{"compound": "C", "space_group": "Fd-3m, no. 227", "system": "substitutional Os dopant, charge -1, spin 1/2, about C3v symmetry, nucleus: C with 4 C at 1.50 to 1.56 Å and 1 Os at 2.49 Å, 2.49 Å from the atom with the most spin, mean of 3 alike", "method": "hybrid DFT (HSE06)", "principal ¹³C hyperfine coupling constant of smallest magnitude [MHz]": -9.47, "¹³C hyperfine tensor eigenvalue with the second-largest absolute value [MHz]": -10.5, "largest-magnitude principal component of the carbon-13 HFC tensor [MHz]": -12.1, "core-polarization correction to the ¹³C Fermi-contact hyperfine coupling [MHz]": 1.07}
{"compound": "4H-SiC", "system": "Rh at the Si position, 4H polytype, charge -1, spin 1, on the hexagonal site of Si, about Cs symmetry, nucleus: C with 4 Si at 1.87 to 1.89 Å, 4.77 Å from the atom with the most spin, mean of 4 alike", "method": "hybrid DFT (HSE06)", "remark": "the ground state is unsure", "principal ¹³C hyperfine coupling constant of smallest magnitude [MHz]": 6.26, "¹³C hyperfine tensor eigenvalue with the second-largest absolute value [MHz]": 6.28, "largest-magnitude principal component of the carbon-13 HFC tensor [MHz]": 8.81, "core-polarization correction to the ¹³C Fermi-contact hyperfine coupling [MHz]": -0.66}